First-principles data

With LDA, we obtain for a Ge atom occupying a S lattice site in GaS in #166 (on 1 of 14 sublattice sites) (remark: doubtful: it includes the strain energy of another functional's geometry) a substitution energy of 3.0 eV.
Calculations on a neutral vanadium antisite on the Pd site in V2Pd in #129 (24-atom simulation cell) with PBEsol yield a N(E) within ~0.4 eV of EF of 1.048 states/eV per atom, a spin polarization near EF of -0.44 %, a total spin magnetic moment of the cell of 0.519 μB and a maximum local spin moment of 0.296 μB.
Calculations on the (100) surface of NiAgCu2 in #139 (9.3 Å thick) with HISS yield a N(E) within ~0.2 eV of EF of 0.236 states/eV per atom.
With PBEsol, we obtain for the (010) surface of KCN in #9 (6.5 Å thick) an E_vac − E_VBM of 5.8 eV.
Calculations on Ba3SrTaNbO9 in #156 with OFR2 yield a me* of 0.97 mₑ.
With r2SCAN+rVV10, we obtain for an Ag atom occupying a Rh lattice site in Zr5Rh2Pt in #69 (on 1 of 8 sublattice sites) a N(E) within ~0.4 eV of EF of 1.018 states/eV per atom.
With LDA, we obtain for the (100) surface of Pt3Pd7 in #12 (6.9 Å thick) (remark: doubtful) a N(E) within ~0.2 eV of EF of 2.047 states/eV per atom.
With r2SCAN+SOC, we obtain for a neutral interstitial N atom in NbIn in #139 (24-atom simulation cell) a N(E) within ~0.4 eV of EF of 0.532 states/eV per atom.
Calculations on Rh2Au3Zn4 in #164 with PBEsol (remark: without LO-TO splitting) yield a highest phonon wavenumber at q = 0 (without LO–TO splitting) of 210 cm^-1.
With r2SCAN, we obtain for a Ca atom occupying a Sr lattice site in SrMg6Al2 in #123 (on 1 of 4 sublattice sites) a lattice parameter a of 4.625 Å, a lattice parameter c of 10.16 Å, a doped-site bond distance d_avg, averaged over the 16 nearest neighbours of 3.611 Å and a volumetric strain based on volume per atom of -0.783 %.
Calculations on YAlGeO5 in #55 with HSE06 yield a theoretical largest energy gap near the Fermi level of 6.030 eV and a theoretical energy of the lowest unoccupied state relative to the highest occupied state of 6.030 eV.
Calculations on the (010) surface of BaCu2Te2 in #62 (8.8 Å thick) with HSEsol yield an E_vac − E_VBM of 4.4 eV.
With r2SCAN+rVV10, we obtain for a neutral Cl monovacancy (site 2 of 2) in KLaIn2Cl6 in #146 (30-atom supercell, elemental reference states) (remark: doubtful: it includes the strain energy of another functional's geometry) a formation enthalpy of 4.1 eV.
Calculations on the (101) surface of MgHf4Zn in P4/mmm (12.2 Å film) with HSEsol yield a theoretical electronic band gap of 0.0 eV.
With PET-OMat-S (machine-learned potential), we obtain for Mn2Pd6Ag in #12 (remark: not the ground state) a lowest zone-center optical phonon frequency (negative if imaginary) of 64.24 cm^-1.
With PBEsol+DMFT, we obtain for the (100) surface of Zr2TiSi2 in #127 (3.4 Å thick) a largest long-lived d-shell local moment in the paramagnetic state of 0.979 μB, a largest instantaneous d-shell magnetic moment of 1.829 μB and a mass enhancement factor of 1.564.